Simulation summary

transition-state theory on rev-vdW-DF2//r2SCAN+rVV10 gives the reaction In-O-H* + ZrCl4 → In-O-ZrCl3* + HCl (next cycle's ligand exchange; following O-H* + InMe3 → O-InMe2* + CH4 and then O-InMe2* + H2O → O-InMe(OH)* + CH4 and then O-InMe(OH)* + H2O → O-In(OH)2* + CH4; the grafted In is bonded to one O and one OH of the surface) on α-cristobalite SiO2(101) surface with 4.9 single silanol groups/nm² (1.63 nm² supercell) (remark: r2SCAN+rVV10 missed its lab check on barriers; a lower path may exist; the products lie above the transition state; the starting surface has a lower form) a lg(k/s⁻¹) for passage over the barrier from the adsorbed state at 100 °C of -0.5, a lg(k/s⁻¹) for passage over the barrier from the adsorbed state at 200 °C of 2.4, a lg(k/s⁻¹) for passage over the barrier from the adsorbed state at 300 °C of 4.4 and a lg(k/s⁻¹) for passage over the barrier from the adsorbed state at 400 °C of 5.7.

transition-state theory on HSE06-D3(BJ)//r2SCAN+rVV10 predicts that the reaction CH2* → CH* + H* (decomposition of an adsorbed fragment; the group's H moves to a surface Ge atom that is bonded to its site) bridging neighbouring atoms of two dimers in one row (Ge and Ge) on otherwise unpassivated Ge(001)-(2×1) (2.56 nm² surface cell) (remark: r2SCAN+rVV10 missed its lab check on barriers; the surface rearranged as it relaxed) has a log10 k (k in s⁻¹) at 300 °C of -11.3, a log10 k (k in s⁻¹) at 400 °C of -7.7 and a log10 k (k in s⁻¹) at 500 °C of -4.9.

transition-state theory on rev-vdW-DF2//r2SCAN+rVV10 predicts that the reaction AsH2C(CH3)3(g) + Cl* → AsHC(CH3)3* + HCl(g) (exchange with a surface group; the molecule's H atom bonds to the surface group's Cl atom, and the rest of the molecule stays on the surface) at a surface Ga atom at the trench's edge on otherwise clean GaAs(001)-β2(2×4) surface (H on an adjacent As, 2.55 nm² surface cell) (remark: not checked against measurements; a higher saddle may lie on the way; a lower path may exist; the barrier may be largely the molecule's release from another site) has a common logarithm of the rate constant in s⁻¹ for the adsorbed reactant to cross the barrier at 400 °C of -1.0, a common logarithm of the rate constant in s⁻¹ for the adsorbed reactant to cross the barrier at 550 °C of 1.6 and a common logarithm of the rate constant in s⁻¹ for the adsorbed reactant to cross the barrier at 700 °C of 3.3.

transition-state theory on ωB97M-V//r2SCAN+rVV10 predicts that the reaction O-H* + AlCl3 → O-AlCl2* + HCl (first ligand exchange) on hydroxylated β-Ga2O3(010), with 5.8 terminal OH and 5.8 bridging OH per nm² (1.37 nm² cell) (remark: r2SCAN+rVV10 missed its lab check on barriers; a lower path may exist; the products lie above the transition state; the saddle may be that of another motion) has a log10 of the rate coefficient in s⁻¹ for the barrier crossing out of an intermediate at 100 °C of -0.3, a log10 of the rate coefficient in s⁻¹ for the barrier crossing out of an intermediate at 200 °C of 2.7, a log10 of the rate coefficient in s⁻¹ for the barrier crossing out of an intermediate at 300 °C of 4.7 and a log10 of the rate coefficient in s⁻¹ for the barrier crossing out of an intermediate at 400 °C of 6.1.